First-principles data

r2SCAN+D3(BJ)-ATM predicts that Ag$_3$Au$_3$Hf$_2$Zn$_3$Zr in Imm2 (remark: doubtful: it includes the strain energy of another functional's geometry) has a formation energy referenced to the F$\bar{4}$3m phases of HfAuAgZn and ZrAuAgZn of -0.416 meV/atom.